Calculated properties

When Br$_{3}$I$_{2}$K$_{6}$ (C2/m) is calculated with DFT-HSE06, the calculated band gap is 0.60 eV.
When LaO$_{8}$Rh$_{4}$ (R$\bar{3}$m) is calculated with DFT-HSE06, the calculated band gap is 0.32 eV.
We ran DFT-HSE06 on CNiO$_{5}$ (P1) and found that its calculated band gap is 3.34 eV.
We ran DFT-HSE06 on CaCr$_{4}$O$_{8}$ (R$\bar{3}$m) and found that its calculated band gap is 0.58 eV.